{"formula": "amorphous In2O3", "case": "In atom (bonded to 6 O; 3.66 Å from the defect) at interstitial H (charge -1; as H on metal; nearest metals In at 1.7 Å, In at 3.1 Å, In at 3.1 Å, In at 3.2 Å and In at 3.5 Å)", "xc": "r2SCAN meta-GGA", "remark": "not checked against measurements; a learned potential made the glass; usually not the lowest form at this charge; includes a lasting rearrangement of the glass; without the cell's charged background, about 0.2 eV higher per unit of positive charge; with the core hole its sign may differ", "In 1s binding energy shift without final-state effects, relative to the In average in the defect-free film [eV]": 0.12, "In 1s binding energy shift in the initial-state approximation, relative to the same atom without the defect [eV]": 0.08}
{"formula": "In-Ga-Zn oxide (amorphous, 1:1:4 metal atomic ratio)", "case": "In atom (bonded to 6 O; 3.82 Å from the defect) at an O vacancy holding two H (charge 0; as two H on metals; the missing O was bonded to 2 In and 2 Zn; nearest metals In at 2.0 Å, Zn at 2.1 Å, Zn at 2.2 Å, In at 2.9 Å and Ga at 3.1 Å)", "xc": "r2SCAN meta-GGA", "remark": "not checked against measurements; a learned potential made the glass; with the core hole its sign may differ", "In 1s binding energy shift without final-state effects, relative to the In average in the defect-free film [eV]": 0.29, "In 1s binding energy shift in the initial-state approximation, relative to the same atom without the defect [eV]": -0.06}